When a 3-atom Pd cluster on Ag(111) (lowest form found, unreacted with the surface) is calculated with PBEsol (remark: the same calculation in r2SCAN+rVV10 missed its lab check), the binding energy per atom relative to isolated adatoms (positive = bound) is 0.42 eV, the adatom detachment energy (one atom, final state an isolated adatom) is 0.80 eV, the per-atom energy with the bulk metal as zero is 1.05 eV and the average binding energy per atom of the supported cluster, free-atom reference (positive = bound) is 3.40 eV.